* magnesium cadmium telluride MgCdTe2 in Pm: HSE06 (remark: doubtful: it includes the strain energy of another functional's geometry) formation energy per atom -0.8 eV atom⁻¹
* V2PtGa in P4/mmm: WC (remark: doubtful: it includes the strain energy of another functional's geometry) formation energy per atom -0.4 eV atom⁻¹
* CrB4 in Immm: PET-OMat-S (machine-learned potential) formation energy per atom -0.3 eV atom⁻¹
* LaMnSbO6 in P312: HSE06 formation energy per atom -2.2 eV atom⁻¹